Calculated properties

Crystal; Space group; Theory; Result
Mg2AlGeP; P21/m; HSE06; computed band gap 0.00 eV
Al6Si5; R-3c; r2SCAN+D3(BJ)-ATM; computed band gap 0.76 eV
InSb3Se3Te3; Pm; LDA; lowest optical phonon at the zone centre (negative if imaginary) 46.43 cm⁻¹
SrBaPCl; P3m1; r2SCAN; electron effective mass 0.38 m_e